| Formula | Space group | Case | Functional | Calculated largest gap near E_F [eV] | Calculated ε(lowest unoccupied) − ε(highest occupied) [eV] |
|---|---|---|---|---|---|
| ordered SnS0.5Se1.5 | P3m1 | neutral sulfur vacancy (site 1 of 2), 36-atom host supercell | DFT (LDA) | 0.564 | 0.564 |